We ran r2SCAN on TbIr2B2 (Fddd) (remark: metallic, and in good metals electrons carry most of the heat) and found that its bulk modulus divided by modulus of rigidity is 4.11, its speed of sound (longitudinal) is 4.66 km/s, its transverse sound velocity is 2.00 km/s, its mean sound velocity vm is 2.26 km/s, its TD is 275 K and its minimal lattice thermal conductivity (k_min) is 0.81 W m-1 K-1.